| Crystal | System | Functional | Remark | Result |
|---|---|---|---|---|
| the reaction AlH2I* → AlHI* + H* on Al-terminated Ni2Al3(10-11) | - | harmonic transition-state theory on optB88-vdW//rev-vdW-DF2 | the same calculation in rev-vdW-DF2 missed its lab check on barriers | log10 of the forward rate constant in s⁻¹ (200 °C) 7.1; log10 of the forward rate constant in s⁻¹ (300 °C) 8.1; log10 of the forward rate constant in s⁻¹ (400 °C) 8.8; log10 of the backward rate constant in s⁻¹ (300 °C, per site at unit coverages) 9.0; log10 of the reaction probability per collision from the gas (300 °C) 0.0 |
| reaction Rh(cod)(Cp)* → Rh(cod)* + (Cp)* on Rh(111) precovered with 5.7 NH per nm² | 1.57 nm² cell, cod: 1,5-cyclooctadiene | harmonic transition-state theory on rev-vdW-DF2 | this method missed its lab check on clean surfaces' barriers; the barrier may be too high, as the path starts above the reactants' lowest state; a lower path may have been missed; may be too fast, as any rise to the separated fragments isn't counted | log10 of the forward rate constant in s⁻¹ (200 °C) -12.4; log10 of the forward rate constant in s⁻¹ (300 °C) -8.0; log10 of the forward rate constant in s⁻¹ (400 °C) -4.9; log10 of the reaction probability per collision from the gas (300 °C, if the layer doesn't block it) -17.2 |
| elementary step Ti(CH3)Cl3(ads) + SiH3(ads) → Ti(CH3)Cl2(ads) + SiH3Cl(ads) on Si/Ti-terminated C54 TiSi2(131) (a < b < c axis setting) | - | harmonic transition-state theory on r²SCAN+rVV10//rev-vdW-DF2 | the same calculation in rev-vdW-DF2 missed its lab check on barriers; the barrier may be too low, as DFT didn't follow the whole path | log10 of the forward rate constant in s⁻¹ (200 °C, per site at unit coverages) -4.1; log10 of the forward rate constant in s⁻¹ (300 °C, per site at unit coverages) -1.1; log10 of the forward rate constant in s⁻¹ (400 °C, per site at unit coverages) 1.1; log10 of the backward rate constant in s⁻¹ (300 °C, per site at unit coverages) -0.4 |
| SiCH3* → CH3* + Si* step on the (101) face of Al/Cu-terminated θ-CuAl2 | - | harmonic transition-state theory on RPBE//rev-vdW-DF2 | - | log10 of the forward rate constant in s⁻¹ (200 °C) 0.7; log10 of the forward rate constant in s⁻¹ (300 °C) 2.7; log10 of the forward rate constant in s⁻¹ (400 °C) 4.1; log10 of the backward rate constant in s⁻¹ (300 °C, per site at unit coverages) 4.4 |